Computed values

| Compound | Symmetry | Case | Functional | Remark | Surface energy γ [J/m^2] |
|---|---|---|---|---|---|
| SrO2 | #71 | (110) facet, 9.1 Å film | hybrid DFT (HSE06) | - | 0.44 |
| Y8Ag2Ga | #12 | (110) facet, 9.8 Å film | DFT (r2SCAN) | - | 1.22 |
| NiSn2 | #62 | (010) facet, 6.0 Å film | DFT-PBEsol | - | 0.84 |
| Pt4Cu3 | #139 | (100) facet, 6.8 Å film | TM | doubtful: it includes the strain energy of another functional's geometry | 2.35 |
| LaY5Sb6 | C2/m | (010) surface, 13.1 Å film | hybrid DFT (HSE06) | doubtful: it includes the strain energy of another functional's geometry | 1.14 |
| IrCo2NiGa4 | #166 | (10-10) facet, 3.6 Å film | vdW-DF-C09 | doubtful: it includes the strain energy of another functional's geometry | 2.15 |
| SrZn2InGa | #44 | (100) facet, 8.7 Å film | DFT (r2SCAN) | - | 0.90 |
| LiAuP2 | #12 | (010) facet, 4.8 Å film | DFT-PBEsol | - | 0.47 |